With r2SCAN, we obtain for NbIr (space group Pmma) a net moment of 0.00 μB per atom.
Calculations on Li2SiS3 (space group Cmc21) with evGW0 from r²SCAN yield a least direct gap by evGW0 of 5.63 eV.